Simulation summary

Task: estimate the PBE+D3(BJ) result for Ba2SnPbO6 [P4/mmm] (remark: doubtful).
Answer: density of states within about 0.2 eV of the Fermi level 0.038 states/eV per atom

Q: What does DFT (LDA) give for ZnMg₂O₃ [P3̄m1, trigonal] (+1% [0001] uniaxial strain)?
A: The hole mass (harmonic mean over directions) is 1.062 m_e.